Computed values

compound & space group & case & method & cell spin magnetic moment [Bohr magnetons] & maximum spin magnetic moment on a single atom [Bohr magnetons] \\
\hline
alpha-Cu$_{3}$V$_{2}$O$_{8}$ & - & point defect Ru$_\text{V}$, substituted fraction x = 1/4 & r²SCAN+rVV10 & 5 & 0.654 \\
ZnTa2O6 & P42/mnm & Ni substituting for Zn, 1 in 4 & vdW-DF-C09 & 2 & 1.557 \\